3-atom Mo cluster on the bare m-ZrO2(-111) surface, most favorable adsorption geometry found, cluster unreacted with the surface / rev-vdW-DF2 (remark: the same calculation in r2SCAN+rVV10 missed its lab check; a much lower form may have been missed; rests on an intact structure that is metastable against reacting with the surface; the flat form isn't level) / cluster binding energy per atom vs. separated adatoms on the surface (positive = bound) 2.08 eV / energy to remove one atom from the cluster as an isolated adatom 2.85 eV
a 3-atom Co cluster on Si(100)-(2×1), with one Cl on each dimer atom, lowest form found, including any reaction with the surface / rev-vdW-DF2 (remark: the same calculation in r2SCAN+rVV10 missed its lab check; an atom lies within the surface; the lowest form lies wholly beneath the top layer; it reacts with the surface, and a lower structure may well be missing) / cluster binding energy per atom vs. separated adatoms on the surface (positive = bound) 0.39 eV / energy per atom above the bulk-metal reference 0.74 eV / energy released per atom on forming the adsorbed cluster from free gas-phase atoms (positive if exothermic) 4.43 eV
4-atom tantalum cluster on the (111) surface of platinum, most favorable adsorption geometry found, cluster unreacted with the surface / RPBE (remark: the same calculation in r2SCAN+rVV10 missed its lab check; rests on an intact structure that is metastable against reacting with the surface) / cluster binding energy per atom vs. separated adatoms on the surface (positive = bound) -0.51 eV / energy to remove one atom from the cluster as an isolated adatom -0.36 eV / energy per atom above the bulk-metal reference 0.53 eV / energy released per atom on forming the adsorbed cluster from free gas-phase atoms (positive if exothermic) 6.94 eV / energy to split into supported clusters of 2 and 2 atoms -0.17 eV
a 3-atom Nb cluster on Ir(111), lowest form found, unreacted with the surface / RPBE (remark: the same calculation in r2SCAN+rVV10 missed its lab check) / cluster binding energy per atom vs. separated adatoms on the surface (positive = bound) -0.33 eV / energy to remove one atom from the cluster as an isolated adatom -0.49 eV / energy per atom above the bulk-metal reference 0.14 eV / energy released per atom on forming the adsorbed cluster from free gas-phase atoms (positive if exothermic) 6.25 eV
2-atom Sb nanocluster on the (101) face of α-cristobalite SiO2 carrying 2.4 Me3SiO groups/nm² and 2.4 OH groups/nm², most favorable adsorption geometry found, cluster unreacted with the surface / HSE06+D3(BJ)//r2SCAN+rVV10 (remark: the same calculation in r2SCAN+rVV10 missed its lab check; an atom lies within the surface; may include a change of the surface itself; includes the cost of raising sunken adatoms to the surface) / cluster binding energy per atom vs. separated adatoms on the surface (positive = bound) 1.29 eV / energy to remove one atom from the cluster as an isolated adatom 2.57 eV
Co_6 on hydroxylated monoclinic HfO2(-111), terminal OH density 2.3 nm⁻², bridging OH density 2.3 nm⁻², most favorable adsorption geometry found, cluster unreacted with the surface / r2SCAN+rVV10 (remark: this method missed its lab check; rests on an intact structure that is metastable against reacting with the surface) / cluster binding energy per atom vs. separated adatoms on the surface (positive = bound) 0.99 eV / energy to remove one atom from the cluster as an isolated adatom 1.10 eV / energy released per atom on forming the adsorbed cluster from free gas-phase atoms (positive if exothermic) 3.09 eV / energy to split into supported clusters of 4 and 2 atoms 1.24 eV / energy to split into supported clusters of 3 and 3 atoms 1.25 eV
cluster of 3 Au atoms on the bare NiAl(110) surface, most favorable adsorption geometry found, cluster unreacted with the surface / RPBE (remark: the same calculation in r2SCAN+rVV10 missed its lab check) / cluster binding energy per atom vs. separated adatoms on the surface (positive = bound) 0.02 eV / energy to remove one atom from the cluster as an isolated adatom 0.05 eV / energy per atom above the bulk-metal reference -0.17 eV / energy released per atom on forming the adsorbed cluster from free gas-phase atoms (positive if exothermic) 2.63 eV
a 2-atom Sb cluster on Ag(111), lowest form found, unreacted with the surface / RPBE (remark: the same calculation in r2SCAN+rVV10 missed its lab check) / cluster binding energy per atom vs. separated adatoms on the surface (positive = bound) 0.24 eV / energy to remove one atom from the cluster as an isolated adatom 0.47 eV / energy released per atom on forming the adsorbed cluster from free gas-phase atoms (positive if exothermic) 2.28 eV
a 5-atom Mg cluster on Ru(0001), with a quarter layer of O in hcp hollows (2×2), lowest form found, unreacted with the surface / GGA-PBEsol (remark: the same calculation in r2SCAN+rVV10 missed its lab check; a much lower form may have been missed; a larger cell may hold a lower, longer shape; rests on an intact structure that is metastable against reacting with the surface) / cluster binding energy per atom vs. separated adatoms on the surface (positive = bound) -0.06 eV / energy to remove one atom from the cluster as an isolated adatom -0.09 eV / energy per atom above the bulk-metal reference -0.59 eV / energy released per atom on forming the adsorbed cluster from free gas-phase atoms (positive if exothermic) 2.30 eV / energy to split into supported clusters of 3 and 2 atoms -0.23 eV
5-atom niobium cluster supported on the bare (10-10) surface of wurtzite ZnO, most favorable adsorption geometry found, cluster unreacted with the surface / GGA-PBEsol (remark: the same calculation in r2SCAN+rVV10 missed its lab check; a larger cell may hold a lower, longer shape; rests on an intact structure that is metastable against reacting with the surface) / cluster binding energy per atom vs. separated adatoms on the surface (positive = bound) 1.86 eV / energy to remove one atom from the cluster as an isolated adatom 2.48 eV / energy per atom above the bulk-metal reference 1.92 eV
Mn_4 on TiN(111):F, with F in all sites of the next N layer, most favorable adsorption geometry found, cluster unreacted with the surface / r2SCAN+rVV10 (remark: this method missed its lab check; rests on an intact structure that is metastable against reacting with the surface; an idealized termination) / cluster binding energy per atom vs. separated adatoms on the surface (positive = bound) 1.19 eV / energy to remove one atom from the cluster as an isolated adatom 2.15 eV / energy released per atom on forming the adsorbed cluster from free gas-phase atoms (positive if exothermic) 1.34 eV / energy to split into supported clusters of 2 and 2 atoms 2.12 eV
cluster of 6 Mg atoms on the bare ZrN(100) surface, most favorable adsorption geometry found, cluster unreacted with the surface / r2SCAN+rVV10 (remark: this method missed its lab check; a larger cell may hold a lower, longer shape) / cluster binding energy per atom vs. separated adatoms on the surface (positive = bound) 0.55 eV / energy per atom above the bulk-metal reference -0.02 eV / energy released per atom on forming the adsorbed cluster from free gas-phase atoms (positive if exothermic) 1.83 eV / energy to split into supported clusters of 4 and 2 atoms 1.06 eV / energy to split into supported clusters of 3 and 3 atoms 1.46 eV
a 4-atom Fe cluster on a free monolayer of MoS2, with one top S in 16 missing, lowest form found, unreacted with the surface / GGA-PBEsol (remark: the same calculation in r2SCAN+rVV10 missed its lab check; each separated part has a vacancy of its own; rests on an intact structure that is metastable against reacting with the surface) / cluster binding energy per atom vs. separated adatoms on the surface (positive = bound) -0.06 eV / energy to remove one atom from the cluster as an isolated adatom -0.26 eV / energy to split into supported clusters of 2 and 2 atoms 0.51 eV
Fe_6/1T-PtSe2 (monolayer), most favorable adsorption geometry found, cluster unreacted with the surface / GGA-PBEsol (remark: the same calculation in r2SCAN+rVV10 missed its lab check; a larger cell may hold a lower, longer shape; rests on an intact structure that is metastable against reacting with the surface) / cluster binding energy per atom vs. separated adatoms on the surface (positive = bound) 0.94 eV / energy to remove one atom from the cluster as an isolated adatom 1.43 eV / energy per atom above the bulk-metal reference 1.89 eV / energy released per atom on forming the adsorbed cluster from free gas-phase atoms (positive if exothermic) 3.77 eV / energy to split into supported clusters of 3 and 3 atoms 2.28 eV
adsorbed Zn 4-mer on O-modified W(110) (2×1 adlayer, θ = 1/2, threefold-coordinated sites), most favorable adsorption geometry found, cluster unreacted with the surface / r2SCAN+rVV10 (remark: this method missed its lab check; a larger cell may hold a lower, longer shape; the flat form isn't level) / cluster binding energy per atom vs. separated adatoms on the surface (positive = bound) 0.18 eV / energy to remove one atom from the cluster as an isolated adatom -0.07 eV / energy per atom above the bulk-metal reference 0.37 eV / energy released per atom on forming the adsorbed cluster from free gas-phase atoms (positive if exothermic) 1.31 eV / energy to split into supported clusters of 2 and 2 atoms -0.02 eV
Nb_3 on β-Mo2N-structured tetragonal W2N(001), bare surface, most favorable adsorption geometry found, cluster unreacted with the surface / RPBE (remark: the same calculation in r2SCAN+rVV10 missed its lab check; rests on an intact structure that is metastable against reacting with the surface; the surface is metastable, as it has a lower form) / cluster binding energy per atom vs. separated adatoms on the surface (positive = bound) 0.43 eV / energy to remove one atom from the cluster as an isolated adatom 0.77 eV / energy per atom above the bulk-metal reference 0.92 eV / energy released per atom on forming the adsorbed cluster from free gas-phase atoms (positive if exothermic) 5.47 eV